1. Zr2Mn3Ir (space group R-3m): DFT (r2SCAN) interband ε_2 at 3 eV 17, interband ε_2 at 5 eV 11
2. Cu1 Hf1 Ni1 Sc1 (space group F-43m, #216): DFT (r2SCAN) interband ε_2 at 0.5 eV 104, interband ε_2 at 0.75 eV 42, interband ε_2 at 1 eV 20, interband ε_2 at 1.25 eV 9.6, interband ε_2 at 1.5 eV 7.5, interband ε_2 at 2 eV 8.4
3. Ag1 Cu5 S4 (space group Pmmn, #59): DFT (r2SCAN) interband ε_2 at 0.5 eV 29, interband ε_2 at 0.75 eV 16, interband ε_2 at 1 eV 8.3, interband ε_2 at 1.25 eV 5.2, interband ε_2 at 1.5 eV 3.5, interband ε_2 at 2 eV 1.7
4. Au3 In1 Mg2 (space group P4/mmm, #123): DFT (r2SCAN) interband ε_2 at 0.5 eV 111, interband ε_2 at 0.75 eV 81, interband ε_2 at 1 eV 43, interband ε_2 at 1.25 eV 41, interband ε_2 at 1.5 eV 34, interband ε_2 at 2 eV 14